Calculated properties

Within r²SCAN on r²SCAN+rVV10 geometries, a free-standing (111) film of 10 cation layers cut from polar orthorhombic (Pca21) Hf0.5Zr0.5O2 (polar axis c, Hf and Zr in alternate planes, with 4 H2O taken up on each face and 1 × (H⁺ taken off on the positive face and H⁺ added on the negative face) per 45 Å² cell) (remark: not checked against measurements; some molecules are loosely bound and turn easily; sensitive to the arrangement of H) is found to have a vacuum level at the polarization's positive face minus that at its negative face of 0.85 eV.

a free-standing (011) slab of polar orthorhombic (Pca21) ZrO2 with 8 cation layers (polar axis c, with 1 × (O replaced by NH) on each face per 38 Å² cell) was studied in LDA on r²SCAN+rVV10 geometries (remark: not checked against measurements; it may have no barrier to the lower form; sensitive to the arrangement of H; only metastable), where its vacuum level at the polarization's positive face minus that at its negative face equals -1.00 eV.

a (0001)-cut slab of B4 (wurtzite, P63mc) AlN with 2 cationic layers and vacuum on both sides (2×2 cell, with 3 × (F⁻ added on the positive face and H⁺ added on the negative face) per 33 Å² cell) was studied in HSE06 on r²SCAN+rVV10 geometries (remark: not checked against measurements; sensitive to the arrangement of H), where its vacuum level at the polarization's positive face minus that at its negative face equals 3.20 eV.

a (0001)-cut slab of B4 (wurtzite, P63mc) ZnO with 10 cationic layers and vacuum on both sides (2×2 cell, with 2 × (OH⁻ added on the positive face and H⁺ added on the negative face) per 36 Å² cell) was studied in r²SCAN on r²SCAN+rVV10 geometries (remark: not checked against measurements; sensitive to the arrangement of H), where its vacuum level at the polarization's positive face minus that at its negative face equals -0.06 eV.

a free-standing (111) slab of polar orthorhombic (Pca21) HfO2 with 8 cation layers (polar axis c, with 4 × (O replaced by 2 F) on each face per 45 Å² cell) was studied in LDA on r²SCAN+rVV10 geometries (remark: not checked against measurements), where its vacuum level at the polarization's positive face minus that at its negative face equals -1.73 eV.